First-principles data

Crystal, Space group, Method, Result
Sr6La3Ga2GeV6O27, P-31m, DFT (r2SCAN), theoretical density 6.08 g/cc; ΔE vs. competing phases 48 meV atom⁻¹; cohesion energy 6.01 eV/atom; total DOS at the Fermi energy 0.23 per eV per atom
Cu3SeS2, R-3m, DFT (r2SCAN), theoretical density 5.15 g/cc; ΔE vs. competing phases 2 meV atom⁻¹; cohesion energy 3.61 eV/atom; total DOS at the Fermi energy 0.65 per eV per atom
KInBi3P, Pnma, DFT (r2SCAN), theoretical density 6.59 g/cc; cohesion energy 2.52 eV/atom
zinc beryllium oxide ZnBeO2, P-4m2, DFT (r2SCAN), theoretical density 4.86 g/cc; cohesion energy 4.94 eV/atom